At the HSE06 on r²SCAN geometries level, an In atom (bonded to 5 O; 2.52 Å from the defect) at an O vacancy holding one H (charge +1; as H on metal; the missing O was bonded to 3 In and 1 Zn; nearest metals Zn at 2.1 Å, In at 2.1 Å, In at 2.6 Å, In at 2.8 Å and Ga at 3.0 Å) in a-InGaZnO$_{4}$ (remark: such values missed their lab check, which had only other elements; a learned potential made the glass; the structure isn't a minimum in HSE06) shows a ¹¹⁵In NQCC (C_Q) of -335 MHz.